Simulation summary

Slip by 1/2[1-10] on (111) in GaAs (F-43m) (in the shuffle set, with 2×10²⁰ free holes per cm³) was studied in LDA on r²SCAN geometries (remark: not checked against measurements), where its γus (normal relaxation only) equals 1201 mJ/m².
Within PBEsol on r²SCAN geometries, shear displacement by [100] across the (013) plane in tetragonal WSi2 (tungsten silicide) (I4/mmm, tetragonal) (interlayer distance across the slip plane: 2.00 Å) (remark: not checked against measurements) is found to have a γus (normal relaxation only) of 3149 mJ/m².
Within LDA on r²SCAN geometries, 1/2[1-10](111) slip in cubic CdSe (cadmium(II) selenide) (F-43m, cubic) (slip between the closely spaced atomic planes (glide set)) (remark: not checked against measurements) is found to have a γus (normal relaxation only) of 2084 mJ/m².
1/2[1-10](110) slip in cubic InSb (indium monoantimonide) (F-43m, cubic) was studied in HSE06 on r²SCAN geometries (remark: not checked against measurements; the cell has little or no gap), where its γus (normal relaxation only) equals 933 mJ/m².
Within PBEsol on r²SCAN geometries, slip by 1/2[11-1] on (112) in W (Im-3m) (remark: not checked against measurements) is found to have a γus (normal relaxation only) of 1896 mJ/m².
Shear displacement by [010] across the (-201) plane in monoclinic Ga2O3 (gallia) (C2/m, monoclinic) (1.07 Å separation of the atomic planes across the slip cut, lattice constants a > c > b) was studied in PBEsol on r²SCAN geometries (remark: not checked against measurements), where its γus (normal relaxation only) equals 1230 mJ/m².
1/2[1-10](110) slip in cubic AlN (aluminium nitride) (F-43m, cubic) was studied in DFT-r2SCAN (remark: not checked against measurements), where its γus (normal relaxation only) equals 3508 mJ/m², its fractional slip displacement at the energy maximum, relaxed only along the plane normal equals 0.5 and its peak restoring shear stress from the GSFE curve, normal-only relaxation equals 36.71 GPa.
Within LDA on r²SCAN geometries, 1/3[-12-10](10-10) slip in hexagonal CdS (cadmium(II) sulfide) (P6_3mc, hexagonal) (slip between atomic layers 2.32 Å apart, 3% compression along the plane normal, energies as enthalpies at fixed normal stress) (remark: not checked against measurements) is found to have a γus (normal relaxation only) of 581 mJ/m².
Slip by 1/6[11-2] on (111) in ZnTe (F-43m) (in the glide set, beside an intrinsic fault, as in twinning) was studied in DFT-r2SCAN (remark: not checked against measurements), where its unstable stacking energy measured from the perfect lattice, with relaxation only perpendicular to the slip plane equals 627 mJ/m², its fractional slip displacement at the energy maximum, relaxed only along the plane normal equals 0.5, its peak restoring shear stress from the GSFE curve, normal-only relaxation equals 8.25 GPa and its generalized stacking fault energy (GSFE) at the end of the slip path, referenced to the perfect crystal, relaxed only normal to the fault plane equals 23.7 mJ/m².
Shear displacement by [001] across the (010) plane in orthorhombic NiSi (nickel monosilicide) (Pnma, orthorhombic) (spacing of the two atomic layers either side of the cut: 1.67 Å, lattice constants in the order b < a < c) was studied in PBEsol on r²SCAN geometries (remark: not checked against measurements), where its γus (normal relaxation only) equals 1941 mJ/m².
Slip by 1/3[-1-123] on (11-22) in ZnO (P63mc) (between atomic planes 1.04 Å apart) was studied in DFT-r2SCAN (remark: not checked against measurements), where its γus (normal relaxation only) equals 1680 mJ/m², its fractional slip displacement at the energy maximum, relaxed only along the plane normal equals 0.75 and its peak restoring shear stress from the GSFE curve, normal-only relaxation equals 19.28 GPa.
Slip by 1/2[1-10] on (001) in TiGe2 (Fddd) (between atomic planes 2.19 Å apart, axes b < a < c) was studied in RPBE on r²SCAN geometries (remark: not checked against measurements), where its γ_usf, relaxed parallel as well as perpendicular to the slip plane equals 973 mJ/m².
Within DFT-r2SCAN, 1/3[-12-10](10-10) slip in hexagonal Si (elemental silicon) (P6_3/mmc, hexagonal) (interlayer distance across the slip plane: 2.21 Å) (remark: not checked against measurements) is found to have a γus (normal relaxation only) of 1880 mJ/m², a fractional slip displacement at the energy maximum, relaxed only along the plane normal of 0.5 and a peak restoring shear stress from the GSFE curve, normal-only relaxation of 16.06 GPa.
Within LDA on r²SCAN geometries, 1/2[1-10](111) slip in cubic ZnSe (zinc monoselenide) (F-43m, cubic) (shuffle-type slip, 10×10²⁰ e⁻/cm³ of free carriers) (remark: not checked against measurements) is found to have a γ_usf, relaxed parallel as well as perpendicular to the slip plane of 546 mJ/m².
Within DFT-r2SCAN, 1/2[1-10](111) slip in cubic GaP (gallium monophosphide) (F-43m, cubic) (shuffle set, εxx = εyy = +2% with x and y in the slip plane) (remark: not checked against measurements) is found to have a γus (normal relaxation only) of 1619 mJ/m², a fractional slip displacement at the energy maximum, relaxed only along the plane normal of 0.5 and a peak restoring shear stress from the GSFE curve, normal-only relaxation of 13.77 GPa.
1/2[1-10](111) slip in cubic BP (boron monophosphide) (F-43m, cubic) (slip between the closely spaced atomic planes (glide set)) was studied in LDA on r²SCAN geometries (remark: not checked against measurements), where its γus (normal relaxation only) equals 7288 mJ/m².